[r2SCAN] CuNiMn₂N [P4/mmm]: imaginary part of the interband dielectric function at 0.5 eV = 32, imaginary part of the interband dielectric function at 0.75 eV = 17, imaginary part of the interband dielectric function at 1 eV = 17, imaginary part of the interband dielectric function at 1.25 eV = 19, imaginary part of the interband dielectric function at 1.5 eV = 15, imaginary part of the interband dielectric function at 2 eV = 15
[r2SCAN] Mn₄YLaGe₄ [P4/mmm]: unscreened plasma frequency = 1.76 eV, RMS Fermi velocity = 1.99 ×10⁵ m/s, figure of merit ρ0λ = 35.9 ×10⁻¹⁶ Ω m², lowest plasma frequency ωp = 1.76 eV, ħω_p (max) = 1.77 eV, resistivity scaling figure of merit ρλ for the best axis = 33.8 ×10⁻¹⁶ Ω m²
[r2SCAN+rVV10] NH₄AlF₄ [P4₂/mbc]: absolute value of the nuclear quadrupole coupling constant of hydrogen = 0.196 MHz, highest nuclear quadrupole resonance frequency of hydrogen = 0.148 MHz, principal component of the electric field gradient at the aluminum site = -1.96 ×10²¹ V/m², EFG asymmetry (Al) = 0.03, absolute value of the nuclear quadrupole coupling constant of aluminum = 6.94 MHz, highest nuclear quadrupole resonance frequency of aluminum = 2.08 MHz
[r2SCAN] UAu2In [Fm-3m]: real part of the dielectric function at 633 nm = -12, ε2 at 633 nm = 16